First-principles data

LaPdSb2 (P4/nmm) was studied in r2SCAN+rVV10, where its (ρλ)_max (worst transport axis) equals 54.6 ×10⁻¹⁶ Ω m².
Within r2SCAN, Ti6CoIn2 (P-62m) is found to have a (ρλ)_max (worst transport axis) of 35.0 ×10⁻¹⁶ Ω m².
Within r2SCAN, Li1 O6 Ru1 Sr2 (P21/c, #14) is found to have a (ρλ)_max (worst transport axis) of 42.9 ×10⁻¹⁶ Ω m² and a transport spin polarisation of 100 %.
Within r2SCAN, Fe4 Ge1 (I4/m, #87) is found to have a (ρλ)_max (worst transport axis) of 11.3 ×10⁻¹⁶ Ω m² and a transport spin polarisation of 71 %.
Within r2SCAN, Mg3 Zr2 (R-3m, #166) is found to have a (ρλ)_max (worst transport axis) of 30.8 ×10⁻¹⁶ Ω m².
Within r2SCAN, Ag4 Al8 Ca1 Si1 (P4mm, #99) is found to have a (ρλ)_max (worst transport axis) of 39.7 ×10⁻¹⁶ Ω m².
Within r2SCAN, Ca1 Ga1 Y1 (Cmcm, #63) is found to have a (ρλ)_max (worst transport axis) of 45.7 ×10⁻¹⁶ Ω m² and a transport spin polarisation of 47 %.
Within r2SCAN, Y1 Zr3 (Cmcm, #63) is found to have a (ρλ)_max (worst transport axis) of 37.5 ×10⁻¹⁶ Ω m².
Within r2SCAN, Pd1 Ru2 Sc4 Zn1 (R-3m, #166) is found to have a (ρλ)_max (worst transport axis) of 13.0 ×10⁻¹⁶ Ω m².
La9Ru4In5 (I4/mmm) was studied in r2SCAN, where its (ρλ)_max (worst transport axis) equals 31.0 ×10⁻¹⁶ Ω m².
Al1 La2 O1 Sr1 (P4/mmm, #123) was studied in r2SCAN+rVV10, where its (ρλ)_max (worst transport axis) equals 35.3 ×10⁻¹⁶ Ω m².
Mg2 Nb1 Rh2 (Cmmm, #65) was studied in r2SCAN, where its (ρλ)_max (worst transport axis) equals 14.3 ×10⁻¹⁶ Ω m².
Within r2SCAN, ordered ScHf0.5Ti0.5As2 (P2/m, #10) is found to have a (ρλ)_max (worst transport axis) of 70.6 ×10⁻¹⁶ Ω m².
Within r2SCAN, Y2UAs3 (I4/mmm) is found to have a (ρλ)_max (worst transport axis) of 59.9 ×10⁻¹⁶ Ω m² and a transport spin polarisation of -24 %.
Within r2SCAN, B1 S5 Ta4 (C2/m, #12) is found to have a (ρλ)_max (worst transport axis) of 196 ×10⁻¹⁶ Ω m².
La2 Ru1 Y1 (Pnma, #62) was studied in r2SCAN, where its (ρλ)_max (worst transport axis) equals 33.2 ×10⁻¹⁶ Ω m².
Ag3 Co2 La8 (C2/m, #12) was studied in r2SCAN, where its (ρλ)_max (worst transport axis) equals 33.5 ×10⁻¹⁶ Ω m² and its transport spin polarisation equals -5 %.
Ag3 La2 Zn1 (Pmm2, #25) was studied in r2SCAN, where its (ρλ)_max (worst transport axis) equals 19.3 ×10⁻¹⁶ Ω m².
Within r2SCAN, Ga3 Mg13 (Amm2, #38) is found to have a (ρλ)_max (worst transport axis) of 19.9 ×10⁻¹⁶ Ω m².
F12 Pb1 Rb6 (R-3, #148) was studied in r2SCAN, where its (ρλ)_max (worst transport axis) equals 451 ×10⁻¹⁶ Ω m² and its transport spin polarisation equals -100 %.
Within r2SCAN, Al1 V1 (Cmmm, #65) is found to have a (ρλ)_max (worst transport axis) of 34.5 ×10⁻¹⁶ Ω m².
Fe1 Pd6 Zr1 (P4/mmm, #123) was studied in r2SCAN, where its (ρλ)_max (worst transport axis) equals 32.7 ×10⁻¹⁶ Ω m² and its transport spin polarisation equals 42 %.
Within r2SCAN, Nb2 Ta1 Zr1 (P4/mmm, #123) is found to have a (ρλ)_max (worst transport axis) of 7.24 ×10⁻¹⁶ Ω m².
Within r2SCAN, Ca2 Ge3 Mg1 Pt4 (P-4m2, #115) is found to have a (ρλ)_max (worst transport axis) of 27.3 ×10⁻¹⁶ Ω m².